First-principles data

According to HSE06, LiSmS2 (No. 166) (remark: 4f levels left out) has a calculated band gap Eg of 2.69 eV. At the HSE06 level, Sr4FePtO8 (No. 65) shows a calculated band gap Eg of 0.91 eV. According to r2SCAN, Ba8SrAu4ZrO16 (No. 1) (element: Au) has a mean Au 4f7/2 core-level shift due to screening of 0.88 eV. At the r2SCAN+rVV10 level, Cs4TlBi3 (No. 14) shows a Wulff-averaged surface energy of 0.25 J m⁻², an area fraction of the dominant facet family in the Wulff shape of 22 %, an equilibrium crystal shape (ECS) flatness of 1.217, an equilibrium crystal shape (ECS) elongation of 1.01, a sphericity of the Wulff shape of 0.93 and a formation energy of a 5 nm nanoparticle of -0.369 eV per atom. According to r2SCAN, La4Cu3Si (No. 6) has a compression modulus of 53 GPa. According to HSE06, LiNbO3-type ZnSnO3 (No. 161) has a mass loss as O2 in the first decomposition step of 13.8 %. At the r2SCAN level, Zr3C2 (No. 12) shows a compression modulus of 170 GPa. At the r2SCAN level, Sr3Hf2O7 (No. 68) shows an ε_elec from r2SCAN of 3.89. According to evGW0, arsenopyrite-type RuSbS has a calculated band gap Eg of 1.39 eV. At the r2SCAN level, SrCaGe (No. 62) shows a magnetization M of 0.00 μB/atom. According to HSE06 with spin-orbit coupling where it matters, at 300 K, zinc-blende BeTe has a m*_DOS,h (HSE06) of 0.63 m_0. According to HSE06, Cs4SrBr6 (No. 167) has a calculated min. direct gap of 5.57 eV.